DFT results

formula & space group & system & theory & remark & result \\
\hline
3C-SiC & F-43m & B on C's site next to B on Si's site, 3C polytype, charge -1, spin 1/2, about C3v symmetry, nucleus: Si with 4 C at 1.88 to 1.89 Å, 4.79 Å from the atom with the most spin, mean of 3 alike & HSE06 & the isotropic part lacks core polarization & isotropic ²⁹Si hyperfine coupling a -1.29 MHz; axial ²⁹Si hyperfine coupling b (A∥ = a + 2b) -0.57 MHz \\
wurtzite AlN & P6$_3$mc, No. 186 & Y substituting for Al complexed with a missing N atom, charge -2, spin 1/2, about Cs symmetry, nucleus: N with 4 Al at 1.86 to 1.99 Å, 3.53 Å from the atom with the most spin, mean of 2 alike & HSE06 & - & isotropic ¹⁴N hyperfine coupling a 33.2 MHz; axial ¹⁴N hyperfine coupling b (A∥ = a + 2b) 2.51 MHz; net spin on the atom (in its Voronoi cell) 0.067 electrons; net s spin on the atom (in its PAW sphere) 0.011 electrons; net p spin on the atom (in its PAW sphere) 0.033 electrons \\
H_i near the interface between amorphous SiO$_2$ and β-Ga$_2$O$_3$(010) & - & 1.6 Å into the amorphous SiO2 from interface 2, bonded to 1 O at charge +1, bonded to 1 Ga at charge -1 & r2SCAN & one site in one model; a metastable level in HSE06; the H stays a proton, with its electrons on the stack's own atoms; its depth differs with its charge; the same calculation in HSE06 missed its lab check & transition level above valence band of β-Ga2O3 (0/-1) 2.19 eV \\
theta-Al$_2$O$_3$ & - & N substituting for O complexed with a missing Al atom, charge +1, spin 1/2, on the Al site with 4 O at a mean 1.77 Å and the O site with 3 Al at a mean 1.83 Å, about C1 symmetry, nucleus: O with 1 N at 1.20 Å and 2 Al at 2.00 to 2.07 Å, 1.2 Å from the atom with the most spin & r²SCAN on HSE06 geometries & - & net spin on the atom (in its Voronoi cell) 0.166 electrons \\
In-Ga-Zn oxide (amorphous, 1:4:1 metal atomic ratio) & - & Ga atom (bonded to 5 O; 3.74 Å from the defect) at an O vacancy (charge 0; the missing O was bonded to 1 In, 1 Ga and 1 Zn; nearest metals Ga at 1.5 Å, In at 1.6 Å, Zn at 2.2 Å, Ga at 3.3 Å and Ga at 3.6 Å) & HSE06 on r²SCAN geometries & such values missed their lab check; a learned potential made the glass & quadrupole coupling C_Q of ⁷¹Ga -10.0 MHz \\
thulium-doped Hf$_{0.5}$Zr$_{0.5}$O$_2$ in the polar Pca2_1 phase, Tm on 6.25% of cation sites with compensating V_O on 1.56% of O sites & - & stress-free, one quasi-random Hf15Zr15Tm2O63 cell & HSE06 & not checked against measurements & Hill bulk modulus 210 GPa; Hill shear modulus 105 GPa \\
In-Ga-Zn oxide (amorphous, 5:1:6 metal atomic ratio) & - & O atom (bonded to 2 In and 2 Zn; 2.97 Å from the defect) at an O vacancy holding two H (charge +2; as one H on metal and a hydroxyl; the missing O was bonded to 4 Zn; nearest metals Zn at 1.9 Å, Zn at 1.9 Å, Zn at 2.0 Å, Zn at 2.0 Å and Ga at 3.6 Å) & HSE06 on r²SCAN geometries & such values missed their lab check; a learned potential made the glass & quadrupole coupling C_Q of ¹⁷O 3.10 MHz \\
glassy SiO_x at x = 1.5 (Si$_{44}$O$_{66}$ structural model) & - & one triplet O2 molecule, at one cell's bottleneck, in a ring of 7 Si and 7 O atoms, centred 2.32 Å from the nearest atom of the undisturbed glass, closest contact O to O 2.50 Å & r²SCAN+rVV10 & not checked against measurements; the glass is a bond-switching model; the search can miss sites where the gas takes an electron or reacts & barrier to permeation (highest point of the easiest path through the glass, relative to the free gas) 0.59 eV; barrier to diffusion (highest point of the easiest path through the glass, relative to the lowest site) 0.90 eV; zero-point correction to the barrier to permeation 0.05 eV \\